Formula	Space group	System	Method	Remark	Result
PtSi (platinum monosilicide)	Pnma	Co replacing Si (Co_Si)	RPBE	not checked against measurements; the crystal distorts easily, so it may depend on the cell	formation energy relative to that of Co's most stable site (extreme Pt-rich limit, where a native defect costs no energy) 1.46 eV; formation energy relative to that of Co's most stable site (extreme Si-rich limit, where a native defect costs no energy) 2.62 eV; formation energy relative to that of Co's most stable site (chemical potentials midway between their two extremes) 2.04 eV
Mo3Al	Pm-3n	Co replacing Mo (Co_Mo)	DFT-PBEsol	not checked against measurements; it's magnetic in only some functionals	formation energy relative to that of Co's most stable site (extreme Mo-rich limit, where a native defect costs no energy) 1.41 eV; formation energy relative to that of Co's most stable site (extreme Al-rich limit, where a native defect costs no energy) 0.00 eV; formation energy relative to that of Co's most stable site (chemical potentials midway between their two extremes) 0.05 eV
Al3Nb (niobium trialuminide)	I4/mmm	Co replacing Al (Co_Al), 4d Wyckoff site of Al, TiAl3 structure type, Pearson symbol tI8	RPBE	not checked against measurements	formation energy relative to that of Co's most stable site (extreme Al-rich limit, where a native defect costs no energy) 2.09 eV; formation energy relative to that of Co's most stable site (extreme Nb-rich limit, where a native defect costs no energy) 0.00 eV; formation energy relative to that of Co's most stable site (chemical potentials midway between their two extremes) 0.18 eV
CuAl	C2/m	Co replacing Cu (Co_Cu), the 4i Cu position whose shortest interatomic distance is 2.38 Å, to Al, lattice parameter β = 125°	DFT-r2SCAN	not checked against measurements	formation energy relative to that of Co's most stable site (extreme Cu-rich limit, where a native defect costs no energy) 0.00 eV; formation energy relative to that of Co's most stable site (extreme Al-rich limit, where a native defect costs no energy) 0.00 eV; formation energy relative to that of Co's most stable site (chemical potentials midway between their two extremes) 0.00 eV
NbSi2 (niobium disilicide)	P6222	Co replacing Nb (Co_Nb)	DFT-PBEsol	not checked against measurements; it's magnetic in only some functionals	formation energy relative to that of Co's most stable site (extreme Nb-rich limit, where a native defect costs no energy) 2.67 eV; formation energy relative to that of Co's most stable site (extreme Si-rich limit, where a native defect costs no energy) 0.00 eV; formation energy relative to that of Co's most stable site (chemical potentials midway between their two extremes) 0.00 eV
NiSi (nickel monosilicide)	Pnma	Co replacing Ni (Co_Ni)	DFT-r2SCAN	not checked against measurements	formation energy relative to that of Co's most stable site (extreme Ni-rich limit, where a native defect costs no energy) 0.00 eV; formation energy relative to that of Co's most stable site (extreme Si-rich limit, where a native defect costs no energy) 0.00 eV; formation energy relative to that of Co's most stable site (chemical potentials midway between their two extremes) 0.00 eV
Al3Sc (scandium trialuminide)	Pm-3m	off-center Co on the Sc site	DFT-r2SCAN	not checked against measurements; it's magnetic in only some functionals	formation energy relative to that of Co's most stable site (extreme Al-rich limit, where a native defect costs no energy) 0.00 eV; formation energy relative to that of Co's most stable site (extreme Sc-rich limit, where a native defect costs no energy) 3.08 eV; formation energy relative to that of Co's most stable site (chemical potentials midway between their two extremes) 1.35 eV
MoSi2 (moly disilicide)	I4/mmm	Co replacing Si (Co_Si)	RPBE	not checked against measurements	formation energy relative to that of Co's most stable site (extreme Mo-rich limit, where a native defect costs no energy) 0.00 eV; formation energy relative to that of Co's most stable site (extreme Si-rich limit, where a native defect costs no energy) 4.83 eV; formation energy relative to that of Co's most stable site (chemical potentials midway between their two extremes) 0.82 eV
ZrSi2 (zirconium disilicide)	Cmcm	off-center Co on the Zr site	RPBE	not checked against measurements	formation energy relative to that of Co's most stable site (extreme Zr-rich limit, where a native defect costs no energy) 2.66 eV; formation energy relative to that of Co's most stable site (extreme Si-rich limit, where a native defect costs no energy) 0.00 eV; formation energy relative to that of Co's most stable site (chemical potentials midway between their two extremes) 0.44 eV
WSi2	I4/mmm	Co on Si's site	RPBE	not checked against measurements	formation energy relative to that of Co's most stable site (extreme W-rich limit, where a native defect costs no energy) 0.00 eV; formation energy relative to that of Co's most stable site (extreme Si-rich limit, where a native defect costs no energy) 3.97 eV; formation energy relative to that of Co's most stable site (chemical potentials midway between their two extremes) 0.32 eV
Mo3Si	Pm-3n	Co on Si's site	DFT-r2SCAN	not checked against measurements; it's magnetic in only some functionals	formation energy relative to that of Co's most stable site (extreme Mo-rich limit, where a native defect costs no energy) 0.00 eV; formation energy relative to that of Co's most stable site (extreme Si-rich limit, where a native defect costs no energy) 1.85 eV; formation energy relative to that of Co's most stable site (chemical potentials midway between their two extremes) 0.00 eV
RuAl	Pm-3m	Co on Ru's site	DFT-PBEsol	not checked against measurements; it's magnetic in only some functionals	formation energy relative to that of Co's most stable site (extreme Ru-rich limit, where a native defect costs no energy) 0.26 eV; formation energy relative to that of Co's most stable site (extreme Al-rich limit, where a native defect costs no energy) 0.00 eV; formation energy relative to that of Co's most stable site (chemical potentials midway between their two extremes) 0.00 eV
VSi2 (vanadium disilicide)	P6222	Co replacing vanadium (Co_V)	RPBE	not checked against measurements	formation energy relative to that of Co's most stable site (extreme V-rich limit, where a native defect costs no energy) 1.09 eV; formation energy relative to that of Co's most stable site (extreme Si-rich limit, where a native defect costs no energy) 0.00 eV; formation energy relative to that of Co's most stable site (chemical potentials midway between their two extremes) 0.00 eV
RhAl	Pm-3m	Co on Rh's site	DFT-r2SCAN	not checked against measurements; it's magnetic in only some functionals	formation energy relative to that of Co's most stable site (extreme Rh-rich limit, where a native defect costs no energy) 1.05 eV; formation energy relative to that of Co's most stable site (extreme Al-rich limit, where a native defect costs no energy) 0.00 eV; formation energy relative to that of Co's most stable site (chemical potentials midway between their two extremes) 0.00 eV
Ni2Al3	P-3m1	Co replacing Ni (Co_Ni)	DFT-PBEsol	not checked against measurements	formation energy relative to that of Co's most stable site (extreme Ni-rich limit, where a native defect costs no energy) 0.14 eV; formation energy relative to that of Co's most stable site (extreme Al-rich limit, where a native defect costs no energy) 0.00 eV; formation energy relative to that of Co's most stable site (chemical potentials midway between their two extremes) 0.00 eV
Al3Ti (titanium trialuminide)	I4/mmm	Co replacing Ti (Co_Ti), TiAl3 prototype, Pearson symbol tI8	DFT-PBEsol	not checked against measurements; it's magnetic in only some functionals	formation energy relative to that of Co's most stable site (extreme Al-rich limit, where a native defect costs no energy) 0.00 eV; formation energy relative to that of Co's most stable site (extreme Ti-rich limit, where a native defect costs no energy) 0.74 eV; formation energy relative to that of Co's most stable site (chemical potentials midway between their two extremes) 0.00 eV